DFT results

Compound, Symmetry, Functional, Computed Eg^dir [eV]
orthorhombic ordered Sc0.75In0.25N, "Pmmm, no. 47", r2SCAN0, 2.796